amorphous InGaZnO4 generated with a cooling rate of 3 K/ps, O atom (bonded to 1 In, 2 Ga and 1 Zn; 3.78 Å from the defect) at an O vacancy (charge +2; the missing O was bonded to 3 Ga; nearest metals Ga at 1.7 Å, Ga at 2.1 Å, Ga at 2.7 Å, Ga at 2.7 Å and In at 3.3 Å)
functional: LAK on r²SCAN geometries
remark: such values missed their lab check; a learned potential made the glass; includes a lasting rearrangement of the glass
quadrupole coupling C_Q of ¹⁷O: -2.90 MHz

a-HfO2 with an OH site density of 6.7 sites/nm², HfCl4 adsorbed on a full inhibitor layer of acetic acid (bound by AcOH + OH* → C2H3O2* + H2O; 6.7 per nm²), 1.19 nm² supercell
functional: HSE06-D3(BJ)//r²SCAN+rVV10
remark: not checked against measurements; one patch of a glass that a learned potential made
molecular adsorption energy (negative if bound): -1.67 eV

α-cristobalite SiO2(101) with 4.9 single Si-OH groups per nm², reaction O-AlMe2* + O → O-AlMe(CH2)* + OH (hydrogen abstraction by a radical; following O-H* + AlMe3 → O-AlMe2* + CH4; the grafted Al is bonded to one O and one OH of the surface), 1.63 nm² surface cell
functional: r²SCAN+rVV10
remark: not checked against measurements
activation barrier (from the adsorbed state): 0.04 eV
transition-state energy (relative to the separated reactants): -0.49 eV
reverse barrier (from the adsorbed products): 0.24 eV
overall barrier (largest rise from any state to a later one, desorption included): 0.42 eV

CCHCO(ads) → CHC(ads) + CO(ads) on Ru(0001)
functional: rev-vdW-DF2
remark: this method missed its lab check
activation barrier from the adsorbed reactant: 0.91 eV

Si(100)-(2×1) with the dangling bond of each dimer atom saturated by H, gain peak (mostly the symmetric C-H stretch of CH3 bonded to O) in the infrared difference spectrum (after less before, reacting groups only, field normal to the surface, 20 cm-1 line width) of the step Si-H* + Si(nPr)(OMe)3 → Si-Si(nPr)(OMe)2* + MeOH, cell area 1.2 nm²
functional: r²SCAN+rVV10
remark: the product may have lower forms
harmonic wavenumber: 2986 cm-1

isolated neutral Mn–Hf atom pair, lowest electronic state found, relative to the separated-atom limit
functional: scalar-relativistic MP2
remark: not checked against measurements; lacks spin-orbit coupling, which matters here; less sure, as one determinant describes the pair poorly; far from CCSD(T), as second order isn't enough
interaction energy (1.3 Å apart): 17.33 eV
interaction energy (1.4 Å apart): 6.092 eV
interaction energy (1.5 Å apart): 0.106 eV
interaction energy (1.6 Å apart): -1.951 eV

cubic Mo (Im-3m, no. 229), hop of a single Hf impurity into an adjacent Mo vacancy, 2.73 Å hop along (0.5, 0.5, 0.5) in fractional coordinates
functional: PBEsol + a wind-force scattering model
remark: the same calculation in r2SCAN missed its lab check; its sign is often wrong in transition metals
electron-wind coefficient K, the wind's effective charge times the resistivity (negative if pushed along the electron flow) (current along the jump): 72 μΩ cm

tetragonal CuAl2 (I4/mcm, no. 140), F substituting for Cu in an off-center position
functional: RPBE
remark: not checked against measurements
formation energy relative to that of F's most stable site (extreme Cu-rich limit, where a native defect costs no energy): 1.37 eV
formation energy relative to that of F's most stable site (extreme Al-rich limit, where a native defect costs no energy): 0.62 eV
formation energy relative to that of F's most stable site (chemical potentials midway between their two extremes): 1.00 eV

a-Ga2O3, O atom (bonded to 3 Ga at 1.86 to 1.89 Å) (the 2nd highest in coupling of 3 such), quenched structure 1, no defects
functional: r²SCAN
remark: such values missed their lab check; a learned potential made the glass
quadrupole coupling C_Q of ¹⁷O: 5.97 MHz
field-gradient asymmetry η: 0.37

amorphous Si3N4 with 4.3 NH2 and 4.3 NH per nm², reaction N-[C2H6ClSi]* + Ru(EtCp)2 → N-Ru(EtCp)* + [C2H6ClSi]EtCp (Ru(EtCp)2 = bis(ethylcyclopentadienyl)ruthenium) at a full inhibitor layer of dichlorodimethylsilane (bound by SiMe2Cl2 + H* → SiC2H6Cl* + HCl; 2.6 per nm²), 1.16 nm² cell, gas at 10 Pa
functional: transition-state theory on rev-vdW-DF2//r²SCAN+rVV10
remark: not checked against measurements; from a constrained structure, not a true saddle; its edge-sharing tetrahedra may be unusually reactive; one patch of a glass that a learned potential made; the slab has a lower form; with estimated vibrations
log10 of the rate constant of the reaction from the adsorbed state in s⁻¹ (250 °C): -45.9

(001)-oriented SrRuO3/P4mm-BaTiO3/SrRuO3 heterostructure with RuO2-terminated electrodes under short-circuit boundary conditions, 17 cation planes thick, ending in BaO, cubic perovskite SrRuO3 strained to fit the film, abrupt single-domain model, with Ca in place of all the outermost cations at its top interface, polarized toward the top interface
functional: HSE06 band edges on the r²SCAN+rVV10 line-up
remark: this method missed its lab check; sensitive to spin
electron barrier (interface that the polarization points away from): 1.50 eV
electron barrier (interface that the polarization points toward): 0.75 eV
hole barrier (interface that the polarization points away from): 1.82 eV
hole barrier (interface that the polarization points toward): 2.57 eV